Calculated properties

MgS2 (R-3m), initial symmetry R-3m by revPBE+D4 (remark: without LO-TO splitting) -> ω_max(Γ) 523 1/cm
Si3Sn (P-4m2), +0.8% biaxial strain in the (001) plane by DFT-PBE (remark: without LO-TO splitting) -> ω_max(Γ) 436 1/cm
AlGa2In2P5 (R3m) by PET-OMat-S (machine-learned potential) (remark: without LO-TO splitting) -> ω_max(Γ) 430 1/cm
GeSc2Te4 (I-4m2) by PET-MAD-S 1.6 (machine-learned potential) (remark: without LO-TO splitting) -> ω_max(Γ) 219 1/cm
AgBiO7V2 (C2) by PET-OMAD-S (machine-learned potential) (remark: without LO-TO splitting) -> ω_max(Γ) 880 1/cm
Al2Ba3HfO8 (Cm) by SevenNet-0 (machine-learned potential) (remark: without LO-TO splitting) -> ω_max(Γ) 732 1/cm
AgCuS4Sc2 (I-4) by DFT-PBEsol (remark: without LO-TO splitting) -> ω_max(Γ) 361 1/cm
Ge2SeSn2Te3 (Cm) by PET-OMat-S (machine-learned potential) (remark: without LO-TO splitting) -> ω_max(Γ) 170 1/cm
Hg2La (P6/mmm), biaxially strained by -1% in the (0001) plane by DFT-PBEsol (remark: without LO-TO splitting) -> ω_max(Γ) 124 1/cm
CeIn3RhZn2 (P-4m2) by MACE-MPA-0 (machine-learned potential) (remark: without LO-TO splitting) -> ω_max(Γ) 190 1/cm
AsClMg2 (R3m) by DFT-PBE (remark: without LO-TO splitting) -> ω_max(Γ) 317 1/cm
MoTa (Cmmm), [100], [010] shear strain component = +1.2% by PET-MAD-S 1.6 (machine-learned potential) (remark: without LO-TO splitting) -> ω_max(Γ) 187 1/cm